a free-standing (110) film of 8 cation layers cut from polar orthorhombic (Pca21) ZrO2, polar axis c, with 1 × (O replaced by 2 Cl) on each face per 37 Å² cell by r2SCAN+rVV10 (remark: not checked against measurements) → average nearest-neighbour bond length in cation plane 1 counted inwards from the surface (mean of upper and lower faces) 2.173 angstrom, average nearest-neighbour bond length in cation plane 2 counted inwards from the surface (mean of upper and lower faces) 2.139 angstrom, average nearest-neighbour bond length in cation plane 3 counted inwards from the surface (mean of upper and lower faces) 2.146 angstrom, average nearest-neighbour bond length in cation plane 4 counted inwards from the surface (mean of upper and lower faces) 2.145 angstrom
vapor-phase elimination of atomic H from InHBr₂ to give InBr₂ by B2GP-PLYP-D3(BJ)//ωB97X-D3(BJ) (remark: not checked against measurements) → bond dissociation energy (BDE) at 0 K 2.65 eV
zircon-type ZrSiO₄, F replacing O, in the q = +1 charge state by DFT-r2SCAN (remark: such values missed their lab check) → initial-state O 1s core-level binding energy shift relative to the pristine crystal for an atom 3.3 Å from the defect center 0.23 eV, initial-state O 1s core-level binding energy shift relative to the pristine crystal for an atom 4.2 Å from the defect center 0.56 eV, initial-state O 1s core-level binding energy shift relative to the pristine crystal for an atom 4.4 Å from the defect center 0.42 eV
Br/Si(001)-(2×1), Br-covered everywhere but the reaction site, reaction Si2H6(g) → Si2H5* + H* (dissociative adsorption) at the two atoms of one dimer (bare Si and bare Si), 2.36 nm² surface cell by RPBE//r2SCAN+rVV10 (remark: not checked against measurements) → E_ads before reaction (negative = bound) 0.24 eV, energy of the product relative to the separated reactants -1.42 eV
Cu(111) (clean surface), reaction C5H4N* + H2 → pyridine + H* at a full inhibitor layer of pyridine (bound by pyridine → C5H4N* + ½ H2; 4.7 per nm²), 1.48 nm² slab cell, gas phase at 10 Pa by transition-state theory on optB88-vdW//r2SCAN+rVV10 (remark: r2SCAN+rVV10 missed its lab check on layers' densities and losses) → log10 of the reverse rate constant in s⁻¹ at 250 °C -0.4, Arrhenius activation energy for desorption of the gaseous product at 250 °C 0.60 eV, log10 of the desorption rate constant of the gaseous product in s⁻¹ at 250 °C 11.5, log10 γ (γ = reaction probability per collision) at 250 °C -10.8
elemental silver (Fm3̄m, cubic), free-standing 1.19 nm thick (111) film, 5-atomic-layer-thick film by DFT-r2SCAN (remark: this method missed its lab check on elements' work functions) → work function Φ 4.42 eV
surface-bound Mo(CH₃C(O)CHC(CH₂)O) on molybdenum (111) by rev-vdW-DF2 (remark: this method missed its lab check) → formation energy relative to Mo(s), CH₄(g), H₂O(g) and H₂(g) 2.53 eV
non-crystalline Al₂O₃ with 7.2 surface OH groups per square nanometer, reaction O-H* + HfCl4 → O-HfCl3* + HCl at a full inhibitor layer of aniline (bound by aniline + OH* → C6H6N* + H2O; 4.5 per nm²), 1.11 nm² supercell by r2SCAN+rVV10 (remark: not checked against measurements; from a constrained structure, not a true saddle; one patch of a glass that a learned potential made; other bonds change too; the slab has a lower form) → transition-state level, with the zero of energy at the separated reactants 4.71 eV, ETS − EIS, with the adsorbed state as initial state (IS) 5.04 eV, ΔETS = ETS(with inhibitor) − ETS(without inhibitor), best site on each surface 6.40 eV
fluorine substituting for oxygen in amorphous indium zinc oxide with In:Zn = 5:1, at an O site with original In–O bond lengths of 2.06, 2.13 and 2.24 Å by DFT-HSE06 (remark: a learned potential made the glass; not checked against measurements; one site in one model) → reaction energy ΔE for V_O (charge 0) + ½F₂ → filled site (charge +1) with EF at the conduction band minimum (negative if favourable) -4.89 eV
dehydrated a-SiO₂ (1.4 free OH nm⁻², strained and exposed Si), reaction SiHCl3 → SiCl3* + H*, 1.45 nm² supercell by ωB97M-V//r2SCAN+rVV10 (remark: not checked against measurements; one patch of a glass that a learned potential made; the slab has a lower form) → energy of the adsorbed products relative to the separated reactants -1.68 eV
CsCl-type InLa (Pm3̄m, cubic), r2SCAN-optimized geometry by PBEsol + Boltzmann transport with a constant mean free path (remark: not checked against measurements; the lattice has imaginary phonons at 295 K in one or more functionals) → three-axis-averaged transverse orbital Δρ/ρ(0) at Bℓ = 100 T nm (ℓ the mean free path) 1.1 %, three-axis-averaged transverse orbital Δρ/ρ(0) at Bℓ = 1000 T nm (ℓ the mean free path) 36 %, relative resistivity change from orbital motion in a longitudinal magnetic field, averaged over three axes at Bℓ = 100 T nm 0.35 %, relative resistivity change from orbital motion in a longitudinal magnetic field, averaged over three axes at Bℓ = 1000 T nm 8.6 %
interstitial F atom at the (101) twin interface of TiSi₂ (C54), one solute per 0.80 nm² of boundary, lattice parameters ordered a < b < c by RPBE (remark: not checked against measurements) → Rice-Wang change in cleavage work per impurity atom (negative when embrittling), impurity at its minimum-energy site on either cleaved surface -4.26 eV